First-principles data

Si3GeSn2 (No. 44), neutral missing Sn atom (next to 2 Si and 2 Sn), 30-atom simulation cell
functional: DFT-PBE
average DOS within approximately ±0.4 eV of the Fermi level: 0.158 states/eV per atom

WTaN2 (No. 187), neutral missing Ta atom, 36-atom simulation cell
functional: DFT-PBEsol
average DOS within approximately ±0.4 eV of the Fermi level: 0.293 states/eV per atom